In4NPSb2 (space group R3m) by r²SCAN (remark: doubtful: it includes the strain energy of another functional's geometry) => heat of formation 0.02 eV per atom
orthorhombic Ta₂S₅ (space group Cmmm) by GGA-PBEsol => heat of formation -0.65 eV per atom